{"compound": "Sr7Ca", "space_group": "Fm-3m", "method": "BLYP", "remark": "doubtful: it includes the strain energy of another functional's geometry", "ΔE_mix vs. Fm-3m Sr and Fm-3m Ca [meV per atom]": 8.960}